Task: estimate the r2SCAN with spin–orbit coupling result for holes in ZnAs2 in P21/c (remark: The undoped crystal's own electrons and holes change the coefficient by 10 μV/K or more up to 10¹⁸ per cm³ at 600 K and up to 10¹⁹ at 900 K, and the second set's often at heavier doping and lower temperature too. Those values hang on the gap, and on giving electrons and holes the same relaxation time. r2SCAN usually makes a gap too narrow. HSE06 gives these bands a gap of 0.91 eV).
Answer: Seebeck coefficient at 900 K (doping 1e+18 per cm³) 55 μV/K, Seebeck coefficient at 900 K (doping 1e+19 per cm³) 358 μV/K, Seebeck coefficient at 900 K (doping 1e+20 per cm³) 218 μV/K and Seebeck coefficient at 900 K (doping 1e+21 per cm³) 74 μV/K

Q: What does r2SCAN with spin–orbit coupling give for holes in Y4Zr3O12 in P-1?
A: The Seebeck coefficient at 900 K (doping 1e+18 per cm³) is 847 μV/K, the Seebeck coefficient at 900 K (doping 1e+19 per cm³) is 649 μV/K, the Seebeck coefficient at 900 K (doping 1e+20 per cm³) is 451 μV/K and the Seebeck coefficient at 900 K (doping 1e+21 per cm³) is 255 μV/K.